Calculated properties

According to transition-state theory on HSE06-D3(BJ)//r2SCAN+rVV10 with a CCSD(T) cluster correction, the etch step (*NH)SiF(CH3)2 + HCl(g) → *NH2 + SiClF(CH3)2(g) (HCl breaking the last Si-N back bond) on α-cristobalite SiO2(101) surface with 4.9 single silanols/nm² (simulation cell of 1.63 nm²) (remark: r2SCAN+rVV10 missed its lab check on barriers; a higher saddle may lie on the way; the saddle covers only a later part of the step) has a common logarithm of the rate in s⁻¹ per empty site for crossing the barrier from the gas at 1 Torr and 25 °C of -5.1, a common logarithm of the rate in s⁻¹ per empty site for crossing the barrier from the gas at 1 Torr and 250 °C of -2.1, a common logarithm of the rate in s⁻¹ per empty site for crossing the barrier from the gas at 1 Torr and 600 °C of -0.5, a decadic logarithm of the barrier-crossing rate constant in s⁻¹ from the adsorbed state at 25 °C of -1.1, a decadic logarithm of the barrier-crossing rate constant in s⁻¹ from the adsorbed state at 250 °C of 4.5 and a decadic logarithm of the barrier-crossing rate constant in s⁻¹ from the adsorbed state at 600 °C of 7.5.